Simulation summary

| Formula | Case | Theory | Remark | log10 of the site-normalized net reaction rate in s⁻¹ at 150 °C, with competing channels neglected | log10 of the site-normalized net reaction rate in s⁻¹ at 250 °C, with competing channels neglected | log10 of the site-normalized net reaction rate in s⁻¹ at 350 °C, with competing channels neglected |
|---|---|---|---|---|---|---|
| amorphous HfO2 surface with an OH density of 6.7 nm⁻² | reaction O-H* + Hf(NMe2)4 → O-Hf(NMe2)3* + HNMe2 (Hf(NMe2)4 = tetrakis(dimethylamido)hafnium) at a full inhibitor layer of FC6H4NH2 (bound by FC6H4NH2 + OH* → C6H5NF* + H2O; 3.3 per nm²), 1.19 nm² slab cell, gas phase at 10 Pa | transition-state theory on HSE06-D3(BJ)//r2SCAN+rVV10 | not checked against measurements; a surface atom is drawn up, over an unknown barrier; from a constrained structure, not a true saddle; one patch of a glass that a learned potential made; the inhibitors move aside, over an unknown barrier; with estimated vibrations | -10.6 | -9.6 | -8.9 |